Simulation summary

Crystal & System & Functional & Remark & Result \\
\hline
Hf(NEtMe)4 adsorbed on bare GaN(10-10) & coverage 0.55 per nm², intact & r2SCAN+rVV10 & partly dissociated, with a bond stretched by over 18% & min. d(Hf–N), adsorbate Hf to surface N 2.15 Å; min. d(N–Ga), adsorbate N to surface Ga 1.98 Å; largest Δd(Hf-N) on adsorption 0.369 Å; largest Δd(C-N) on adsorption 0.047 Å; largest Δd(C-H) on adsorption -0.013 Å \\
Hf(HN(CH3)2)(N(CH3)2)Cp(NH) adsorbed on Hf/N-terminated HfN(100) & - & rev-vdW-DF2 & some starts fell apart, so it may be short-lived & minimum bond length from adsorbed-species hafnium to surface nitrogen 2.42 Å; d$_{min}$(Hf_ads-Hf_surf) 3.21 Å; minimum bond length from adsorbed-species nitrogen to surface hafnium 2.08 Å; minimum bond length from adsorbed-species carbon to surface hafnium 2.54 Å; largest Hf-N bond length inside the adsorbate 2.56 Å; largest C-N bond length inside the adsorbate 1.48 Å \\